First-principles data

At the r2SCAN+U level, RbTl2CeCl6 (No. 14) shows an energy of formation of -2.01 eV/atom.
At the r2SCAN+U level, Li4AgCrCl8 (No. 65) shows a net moment of 0.21 μB/atom.